DFT results

DFT (LDA) predicts that TaWMo₂S₈ (No. 25) (remark: doubtful: it includes the strain energy of another functional's geometry) has a formation energy from the elements of -1.11 eV per atom. DFT-PBE gives IrNiGeSi (No. 31) a formation energy from the elements of -0.42 eV per atom. DFT-PBEsol predicts that TaPV₂O₁₀ (No. 75) has a formation energy from the elements of -2.30 eV per atom. SevenNet-l3i5 (machine-learned potential) predicts that ScPb₂NbO₆ (No. 38) has a formation energy from the elements of -2.25 eV per atom. DFT-PBE gives CaPbTe₂ (No. 123) a formation energy from the elements of -1.03 eV per atom. DFT (LDA) predicts that GaScBAs3 (P63mc) (remark: doubtful: it includes the strain energy of another functional's geometry) has a formation energy from the elements of -0.07 eV per atom. DFT-PBE gives HfGeSi₂O₈ (No. 5) (remark: doubtful: it includes the strain energy of another functional's geometry) a formation energy from the elements of -2.61 eV per atom. DFT-PBE predicts that Ni3S4 (Fd-3m) has a formation energy from the elements of -0.37 eV per atom. Experimentally, it has a formation enthalpy of -301.2 kJ/mol (298 K). DFT (r2SCAN) predicts that Ca₃BiCl₃ (No. 221) has a formation energy from the elements of -2.06 eV per atom. DFT-PBE gives Li2BaGa2 (I4/mmm) a formation energy from the elements of -0.31 eV per atom. DFT-PBEsol predicts that a nanosheet of MoS₂ has a formation energy from the elements of -0.79 eV per atom. DFT-PBEsol predicts that W2Ni (Fm-3m) has a formation energy from the elements of 0.80 eV per atom. DFT-PBE predicts that Ta₂NbVC₂ (No. 156) has a formation energy from the elements of -0.56 eV per atom. DFT-PBE predicts that Pt₂PdRuSi₄ (No. 6) has a formation energy from the elements of -0.66 eV per atom. PET-MAD-S 1.6 (machine-learned potential) gives TeSe (No. 74) a formation energy from the elements of 0.14 eV per atom. SCAN predicts that KAuH₂O₂ (No. 6) (remark: doubtful: it includes the strain energy of another functional's geometry) has a formation energy from the elements of -0.84 eV per atom. DFT-PBE gives La₂Ni₉Si₆ (No. 191) a formation energy from the elements of -0.50 eV per atom. SevenNet-l3i5+D3(BJ) (machine-learned potential) gives ZrSiO₄ (No. 216) a formation energy from the elements of -2.92 eV per atom. Experiment gives ZrSiO4 (zircon, I41/amd) a formation enthalpy of -2033.4 kJ/mol (298 K). SevenNet-l3i5 (machine-learned potential) predicts that NdNi₃C (No. 221) has a formation energy from the elements of -0.09 eV per atom. DFT-PBE predicts that Co3BGe (I4/mcm) has a formation energy from the elements of -0.14 eV per atom. DFT-PBEsol gives Mg₂SeS (No. 123) a formation energy from the elements of -1.36 eV per atom. PET-OMAD-S (machine-learned potential) gives In₂Ga₂AlSb₅ (No. 21) a formation energy from the elements of -0.09 eV per atom. DFT-PBE predicts that Ba2PNbO6 (P4/mmm) has a formation energy from the elements of -2.37 eV per atom. DFT-PBEsol gives In3PAs2 (Imm2) (remark: doubtful: it includes the strain energy of another functional's geometry) a formation energy from the elements of -0.19 eV per atom.